Calculated properties

[r2SCAN on r2SCAN+rVV10 geometries] clean C54-TiSi2(001), surface Si atom (bonded to Si and 4 Ti, and to Ta of the adsorbate; 0.1 Å below the adsorbate-free surface's top heavy atom; one of 2 alike) beside reacted TaCl5 (split into Cl4Ta (on Si and Ti) and Cl (on Ti)), surface coverage 0.64 nm⁻² (remark: the thin slab distorts; the surface is metastable, as it has a lower form; other products may be lower): Bader charge of Si (ground state) = -0.47 e, Bader charge of Si (with the core hole, counting its charge) = -1.10 e
[rev-vdW-DF2] reaction Cu(hfac)2* → Cu(CF3C(O)CC(CF3)O)(hfac)* + H* on Al-terminated θ-CuAl2(001) precovered with 1.1 hfac per nm², 1.83 nm² cell, hfac: hexafluoroacetylacetonate (remark: the surface itself rearranges; the layer rearranges into a higher form than its reference, and a lower one may exist): C-H distance in the transition state (breaking bond) = 1.92 Å, magnitude of the transition state's imaginary frequency (rigid slab) = 885 cm-1, net Bader charge on the adsorbate in the transition state = -5.58 e, zero-point correction to the forward barrier = -0.26 eV
[optB88-vdW//rev-vdW-DF2] SiI4 adsorbed at the Ni-terminated (100) face of δ-Ni2Si, with axes b < a < c (remark: the same calculation in rev-vdW-DF2 missed its lab check on binding energies; some starts fell apart, so it may be short-lived): harmonic free energy of adsorption at 10 Pa (200 °C) = -0.70 eV, harmonic free energy of adsorption at 10 Pa (300 °C) = -0.44 eV, harmonic free energy of adsorption at 10 Pa (400 °C) = -0.17 eV
[r2SCAN-D4//ωB97X-D3(BJ)] gas-phase dissociative ionization e⁻ + ZrCl4(SMe2) → ZrCl4⁺ + Me2S + 2 e⁻ (remark: not checked against measurements): thermochemical threshold energy at 0 K = 11.82 eV
[optB88-vdW//rev-vdW-DF2] (012)-oriented Rh2Si surface (space group Pnma), outer planes as cut: Rh/Rh/Si/Si at depths of 0.0/0.1/0.3/0.5 Å, axes: 5.5 × 3.9 × 7.4 Å (remark: not checked against measurements): surface energy = 2.20 J/m2
[rev-vdW-DF2] Ni (space group Fm-3m): highest phonon frequency, without LO-TO splitting = 301 cm-1, zero-point energy = 0.038 eV/atom, vibrational entropy at 298 K per mole of formula units = 27.3 J/(mol K)
[transition-state theory on r2SCAN+rVV10 (no better than guessing on published processes)] TiN(111), with a full layer of O in the places of the next N, and H on one O in three versus amorphous HfO2 with 6.7 OH per nm², initial uptake of tetrakis(dimethylamido)hafnium after the inhibitor butanethiol (100 Pa; a full layer wherever it stays), precursor at 10 Pa (remark: this method missed its lab check on sticking probabilities; first steps on ideal surfaces, not a film's selectivity; one patch of a glass that a learned potential made; the limits are for a further step that takes 1 s or no time; this approach missed its lab check on selectivity; uptake on HfO2 may be too low; uptake on oxidised TiN is rough): lower limit of log10 of the uptake rate on oxidised TiN over that on HfO2 (150 °C) = 0.0, lower limit of log10 of the uptake rate on oxidised TiN over that on HfO2 (250 °C) = 0.0, upper limit of log10 of the uptake rate on oxidised TiN over that on HfO2 (150 °C) = 4.4, upper limit of log10 of the uptake rate on oxidised TiN over that on HfO2 (250 °C) = 5.7
[PBEsol] tetragonal polymorph of Hf0.5Zr0.5O2 (P42/nmc), 0% biaxial strain relative to the polar phase's (001) plane, lowest-energy orientation for this phase, one Hf16Zr16O64 SQS cell (remark: not checked against measurements): mean optical permittivity = 5.35
[r2SCAN+rVV10//rev-vdW-DF2] the reaction MoCl2* → MoCl* + Cl* on Si-terminated Mo3Si(110) (remark: this method puts whole depositions too far uphill): reaction energy (each species adsorbed separately) = 0.24 eV
[r²SCAN] In2O3 in the amorphous phase, In atom (bonded to 5 O; 3.35 Å from the defect) at interstitial H (charge +1; as a hydroxyl; nearest metals In at 2.5 Å, In at 2.6 Å, In at 2.7 Å, In at 2.8 Å and In at 3.0 Å) (remark: not checked against measurements; a learned potential made the glass; without the cell's charged background, about 0.2 eV higher per unit of positive charge; with the core hole its sign may differ): initial-state In 1s binding-energy shift (relative to its element's mean in the defect-free film) = 0.29 eV, initial-state In 1s binding-energy shift (relative to the same atom without the defect) = 0.02 eV
[HSE06 + Boltzmann transport with a constant mean free path] eta-AuSn4 (space group Ccce), structure optimized with r2SCAN, axes chosen so that b > a > c (remark: not checked against measurements): transverse orbital magnetoresistance Δρ/ρ (averaged over three axes, with field times mean free path at 100 T nm) = 5.1 %, transverse orbital magnetoresistance Δρ/ρ (averaged over three axes, with field times mean free path at 1000 T nm) = 91 %, longitudinal orbital magnetoresistance Δρ/ρ (averaged over three axes, with field times mean free path at 100 T nm) = 2.3 %, longitudinal orbital magnetoresistance Δρ/ρ (averaged over three axes, with field times mean free path at 1000 T nm) = 31 %
[ωB97M-V//r2SCAN+rVV10] OH-terminated amorphous SiO2 (4.1 OH nm⁻²), reaction C4H10O3P* + H2O → BuPO3H2 + OH* at a full inhibitor layer of butylphosphonic acid (bound by BuPO3H2 + OH* → PC4H10O3* + H2O; 3.4 per nm²), A = 1.45 nm² per cell (remark: r2SCAN+rVV10 missed its lab check on layers' densities and losses; one patch of a glass that a learned potential made; the saddle covers only part of the step; the slab has a lower form; the top comes before the co-reactant splits): activation barrier (from the adsorbed state) = 1.29 eV, transition-state energy (relative to the separated reactants) = 0.48 eV
[DD-PBE0 on HSE06 geometries] A-La2O3, oxygen divacancy (v_O–v_O), charge -2, spin 1, on the O site with 6 La at a mean 2.73 Å and the O site with 4 La at a mean 2.39 Å, about Cs symmetry, nucleus: La with 5 O at 2.35 to 2.88 Å, 3.81 Å from the atom with the most spin, mean of 2 alike: net spin on the atom (in its Voronoi cell) = 0.170 electrons
[PBE0-D3(BJ)] the gas-phase reaction SiMe3(OEt) + HF → SiMe3F + EtOH: magnitude of the transition state's imaginary frequency = 322 cm-1, F-H distance in the transition state (breaking bond) = 1.353 Å, Si-O distance in the transition state (breaking bond) = 1.863 Å, O-H distance in the transition state (forming bond) = 1.047 Å, Si-F distance in the transition state (forming bond) = 2.011 Å
[r2SCAN+rVV10] clean Si(001)-2×1, with its top layer of Sb, reaction In (adatom) + Sb (top layer) → In (top layer) + Sb (adatom) (incorporation of an adatom), in-plane supercell area of 2.36 nm² (remark: includes a rearrangement of the surface): mean length of the In atom's bonds to the host (as an adatom) = 3.19 Å
[r2SCAN+rVV10] a-SiOCN containing 11 at.% H (Si40O40N18C10H14 cell), reaction Si-O + H2 → Si-H + H-O of one molecule with one Si-O bond, one 1.67 Å bond in a 158° Si–O–Si bridge, selected for low TS energy, attack at the Si center bearing 3 O and 1 C, leaving O shared by 2 Si, evaluated with the still intact molecule next to the bond (remark: the glass is a bond-switching model): distance from the attacked Si to the leaving O = 1.67 Å, distance from the attacked Si to the molecule's attacking H = 6.18 Å, distance from the molecule's attacking H to the transferred H = 0.75 Å, distance from the leaving O to the transferred H = 6.09 Å
[r²SCAN] TaAs (space group I4_1md), free-standing (112) nanofilm (thickness 0.67 nm), 6 atomic planes, top and bottom surfaces differ, upper one terminated by Ta (remark: magnetic here, unlike the bulk, perhaps spuriously; functionals differ widely on its moments): density of states at the Fermi level = 0.410 states/(eV atom)
[LDA] Li-Ga codoped zincblende ZnO with 8.33% and 8.33% of the cations replaced, respectively, stress-free, Zn40Li4Ga4O48 SQS supercell, one configuration (remark: not checked against measurements): lattice constant a = 4.472 Å
[r2SCAN + T-matrix and Boltzmann transport] wurtzite ZnO (space group P63mc), N on O's site, charge -1, no free-carrier scattering, 1e20 defects/cm³, averaged over directions (remark: this method missed its lab check on dopants that give free carriers; the defect's scattering is probably a little low): lattice thermal conductivity at 300 K (free paths limited by boundaries to 20 nm) = 10.6 W/(m K), lattice thermal conductivity at 300 K (free paths limited by boundaries to 100 nm) = 21.0 W/(m K), lattice thermal conductivity at 300 K (free paths limited by boundaries to 1000 nm) = 34.4 W/(m K)
[transition-state theory on HSE06-D3(BJ)//r2SCAN+rVV10] AlN(0001) with every outermost Al atom capped, 75% by NH2 and 25% by NH3, reaction Mo(CO)6 → Mo(CO)5* + CO, cell footprint 1.00 nm², gas pressure set to 10 Pa (remark: not checked against measurements; the polar slab has an unscreened field): Arrhenius activation energy of desorption of the gaseous product (250 °C) = 0.12 eV, log10 of the rate constant of desorption of the gaseous product in s⁻¹ (250 °C) = 12.6
[optB88-vdW//rev-vdW-DF2] C2H2(ads) → 2 CH(ads) on Ir(111) with 3.9 preadsorbed C atoms per nm², in-plane cell area 1.03 nm² (remark: the same calculation in rev-vdW-DF2 missed its lab check on clean surfaces' barriers; the search may have missed a lower arrangement of the layer; the barrier may be far too high, as the top wasn't joined to the reactant; any barrier to entering the layer is left out; no saddle, as the path falls straight to the products): energy of the proposed path's top relative to the gas-phase reactant = -1.50 eV
[PBE0-D3(BJ)//ωB97X-D3(BJ)] electron-induced cleavage of a free Cr(CO)2 molecule into neutral Cr(CO), the CO⁺ fragment ion and 2 outgoing electrons (remark: not checked against measurements): thermochemical threshold energy at 0 K = 14.71 eV
[transition-state theory on r2SCAN+rVV10 with PBEsol's prefactor] W monomer on Ru(0001) with a quarter of the first-layer atoms replaced by Sn (remark: not checked against measurements; the slab's magnetism may be an artefact; the added element's arrangement is assumed; the prefactor is assumed, and may be tenfold off): rate per path of exchange with a surface atom (25 °C) = 8.1e-22 s⁻¹, rate per path of exchange with a surface atom (100 °C) = 4.5e-15 s⁻¹, rate per path of exchange with a surface atom (250 °C) = 2.2e-07 s⁻¹, rate per path of exchange with a surface atom (400 °C) = 0.0039 s⁻¹
[rev-vdW-DF2] CHCHCHCH adsorbed on Mo(110): net Bader charge on the adsorbate = -1.55 e, work function change on adsorption (one adsorbate per 1.12 nm²) = -0.45 eV, highest harmonic wavenumber of the adsorbate = 3036 cm-1